Simulation summary

With HISS, we obtain for NiSi2 [Fm-3m] (+2.25% biaxial strain in the (110) plane, other dimensions held) an electronic DOS in a window of about ±0.2 eV centered on the Fermi energy of 0.227 states/eV per atom, a ⟨vF⟩ of 7.988 10⁵ m/s, an elastic strain energy of 14.13 meV atom⁻¹ and an average in-plane stress (σxx + σyy)/2 (tensile > 0) of 7.979 GPa.

With HSE12, we obtain for CdTi [P-6m2, no. 187] (keeping the MgTi lattice) an electronic DOS in a window of about ±0.2 eV centered on the Fermi energy of 0.397 states/eV per atom.